First-principles data

Calculations on a (001)-oriented surface of Pt$_{2}$Pd$_{5}$ (C2/m) (12.2 Å film) with WC yield an electronic DOS in a window of about ±0.2 eV centered on the Fermi energy of 1.981 states/eV per atom.
With GGA-PBEsol, we obtain for TiTaZnC (R3m) an electronic DOS in a window of about ±0.2 eV centered on the Fermi energy of 0.647 states/eV per atom, a mean Fermi velocity ⟨v$_{F}$⟩ of 3.152 10⁵ m/s, a Hill-averaged shear modulus G$_{H}$ of 87.92 GPa, an E$_{VRH}$ of 223.0 GPa, a second-order elastic constant C$_{11}$ of 310.1 GPa and a second-order elastic constant C$_{12}$ of 89.25 GPa.
Calculations on a (010)-oriented surface of La$_{2}$Mo$_{2}$C$_{3}$ (C2/m) (5.1 Å film) with r²SCAN yield an electronic DOS in a window of about ±0.2 eV centered on the Fermi energy of 0.582 states/eV per atom.
Calculations on a (100)-oriented surface of MgHf$_{2}$Ni$_{2}$ (P4/mbm) (3.6 Å film) with vdW-DF-cx yield an electronic DOS in a window of about ±0.2 eV centered on the Fermi energy of 0.897 states/eV per atom.
Calculations on the (11-20) surface of Sc2SbSe (P-6m2) (3.9 Å film) with HSE yield an electronic DOS in a window of about ±0.2 eV centered on the Fermi energy of 0.364 states/eV per atom.
Calculations on a (110)-oriented surface of NaCl-type NpSe (10.1 Å film) with DFT-LDA yield an electronic DOS in a window of about ±0.2 eV centered on the Fermi energy of 4.323 states/eV per atom, a degree of spin polarisation around E$_{F}$ of 87.26 % and a largest atomic spin magnetic moment of 3.810 μ_B.
With optB88-vdW, we obtain for a (11$\bar{2}$0)-oriented surface of Sr$_{2}$PtAl (R3m) (6.5 Å film) an electronic DOS in a window of about ±0.2 eV centered on the Fermi energy of 0.790 states/eV per atom.
With GGA-PBEsol, we obtain for a (110)-oriented surface of MnFe$_{2}$Ni$_{3}$ (C2/m) (9.3 Å film) (remark: doubtful) an electronic DOS in a window of about ±0.2 eV centered on the Fermi energy of 1.197 states/eV per atom.
With HSE, we obtain for the (11-20) surface of Mo2GaC (R3m) (7.5 Å film) an electronic DOS in a window of about ±0.2 eV centered on the Fermi energy of 0.465 states/eV per atom.
With BLYP, we obtain for In$_{3}$Te (P4/mmm) (remark: doubtful) an electronic DOS in a window of about ±0.2 eV centered on the Fermi energy of 0.253 states/eV per atom.
With DFT-LDA, we obtain for a (11$\bar{2}$0)-oriented surface of CoNiCu$_{2}$ (P$\bar{6}$m2) (7.4 Å film) an electronic DOS in a window of about ±0.2 eV centered on the Fermi energy of 1.081 states/eV per atom, a degree of spin polarisation around E$_{F}$ of -68.94 % and a largest atomic spin magnetic moment of 1.817 μ_B.
With r²SCAN, we obtain for a (110)-oriented surface of Sc$_{3}$BiTe$_{2}$ (I4/mmm) (5.8 Å film) an electronic DOS in a window of about ±0.2 eV centered on the Fermi energy of 0.749 states/eV per atom.
With HLE17, we obtain for HfTiN2 (I41/amd) an electronic DOS in a window of about ±0.2 eV centered on the Fermi energy of 0.449 states/eV per atom.
Calculations on a (110)-oriented surface of Sr$_{2}$Ca (I4/mmm) (11.6 Å film) with HSE12 yield an electronic DOS in a window of about ±0.2 eV centered on the Fermi energy of 0.986 states/eV per atom.
With GGA-PBEsol, we obtain for a (001)-oriented surface of CrNi$_{4}$ (I4/m) (6.9 Å film) an electronic DOS in a window of about ±0.2 eV centered on the Fermi energy of 1.670 states/eV per atom, a degree of spin polarisation around E$_{F}$ of 12.78 % and a largest atomic spin magnetic moment of 2.749 μ_B.
Calculations on a (010)-oriented surface of Hf$_{2}$Co$_{2}$Zn (Immm) (10.3 Å film) with GGA-PBEsol yield an electronic DOS in a window of about ±0.2 eV centered on the Fermi energy of 0.822 states/eV per atom.
Calculations on a (110)-oriented surface of CoPd$_{2}$Al$_{3}$ (P4/mmm) (8.2 Å film) with N12 yield an electronic DOS in a window of about ±0.2 eV centered on the Fermi energy of 0.448 states/eV per atom, a degree of spin polarisation around E$_{F}$ of -10.25 % and a largest atomic spin magnetic moment of 0.384 μ_B.
With r²SCAN+rVV10, we obtain for the (010) surface of Mn4GaAl5 (C2/m) (7.9 Å film) an electronic DOS in a window of about ±0.2 eV centered on the Fermi energy of 0.584 states/eV per atom, a degree of spin polarisation around E$_{F}$ of -26.81 % and a largest atomic spin magnetic moment of 3.766 μ_B.
Calculations on a (100)-oriented surface of Sc$_{2}$ZrAl$_{5}$ (I4/mmm) (4.1 Å film) with GGA-PBEsol yield an electronic DOS in a window of about ±0.2 eV centered on the Fermi energy of 0.957 states/eV per atom.
Calculations on the (110) surface of BaLa8Ir4 (C2/m) (8.2 Å film) with r²SCAN yield an electronic DOS in a window of about ±0.2 eV centered on the Fermi energy of 0.858 states/eV per atom.
Calculations on a (010)-oriented surface of NbCuSn (Pnma) (7.8 Å film) with HSE yield an electronic DOS in a window of about ±0.2 eV centered on the Fermi energy of 0.373 states/eV per atom.
With GGA-PBEsol, we obtain for a (101) film of VCr4Al (about 8 Å thick, with Mn for the outermost Cr) (remark: doubtful) an electronic DOS in a window of about ±0.2 eV centered on the Fermi energy of 0.986 states/eV per atom, a degree of spin polarisation around E$_{F}$ of 5.30 % and a largest atomic spin magnetic moment of 2.777 μ_B.
With HSE, we obtain for a (110)-oriented surface of MgSc$_{5}$Ir$_{4}$ (P4/mmm) (8.9 Å film) an electronic DOS in a window of about ±0.2 eV centered on the Fermi energy of 0.576 states/eV per atom.
With r²SCAN, we obtain for a (100)-oriented surface of RhPd$_{3}$ (I4/mmm) (3.9 Å film) an electronic DOS in a window of about ±0.2 eV centered on the Fermi energy of 1.315 states/eV per atom, a degree of spin polarisation around E$_{F}$ of -43.95 % and a largest atomic spin magnetic moment of 1.412 μ_B.